Simulation summary

HSE06 hybrid DFT predicts that the (101̄1) surface plane of SrCa₈Bi₆ in R3̄, rhombohedral (14.8 Å thick film) (remark: doubtful: it includes the strain energy of another functional's geometry) has a surface energy of 0.60 J/m2.
DFT-LDA gives Mg₂YCu₂Ge₂ in R3̄m, rhombohedral a density of states within about 0.2 eV of the Fermi level of 0.221 states/eV per atom.
HISS+SOC predicts that ZrPd₂Cu in Pmmn, orthorhombic has a calculated band gap of 0.00 eV.
HSE06 hybrid DFT gives the (001) surface plane of strontium selenate in P2₁/c, monoclinic (6.9 Å thick film) a surface energy of 0.33 J/m2.